First-principles data

## In dangling bond (back-bonded to two As and one O) near the Al2O3/In-terminated InAs(001) interface, 0.5 Å into the InAs from interface 2, the lower cation-terminated (001) face of InAs against Al2O3, Fermi level at the VBM of InAs, against H2 molecules
DFT-r2SCAN results
remark: one site in one model; a nearby site is lower; a lower state of another sort isn't counted; not checked against measurements
E_f from the H-passivated site, q = +1: -0.68 eV